LAK on r2SCAN geometries gives an O atom (bonded to 2 In and 1 Ga at 1.85 to 2.21 Å) in amorphous indium gallium oxide with an atomic In:Ga ratio of 1:5 (quenched structure 5, no defects) (remark: such values missed their lab check; a learned potential made the glass) a ¹⁷O QCC (C_Q) of 5.38 MHz. DFT (PBEsol) predicts that grain boundary diffusion of N along the Σ5 (310)[001] symmetric tilt grain boundary in fcc Ir (remark: the same calculation in r2SCAN missed its lab check) has a substitutional N energy relative to the most stable N site there of 1.01 eV and an interstitial N energy relative to the most stable N site there of 0.00 eV. LAK on r2SCAN geometries predicts that an O atom (bonded to 3 In and 1 Zn at 2.11 to 2.31 Å) in amorphous In-Zn oxide (In:Zn = 5:1) (defect-free, quenched sample 5) (remark: such values missed their lab check; a learned potential made the glass) has a ¹⁷O QCC (C_Q) of 2.98 MHz. LAK on r2SCAN geometries gives an In atom (bonded to 4 O; 2.97 Å from the defect) at an O vacancy holding one H (charge +1; as H on metal; the missing O was bonded to 2 In and 2 Zn; nearest metals Zn at 1.9 Å, In at 2.1 Å, Zn at 2.6 Å, In at 3.0 Å and In at 3.6 Å) in amorphous indium zinc oxide with an atomic In:Zn ratio of 1:1 (remark: such values missed their lab check, which had only other elements; a learned potential made the glass) a ¹¹⁵In NMR quadrupolar coupling parameter C_Q of -337 MHz.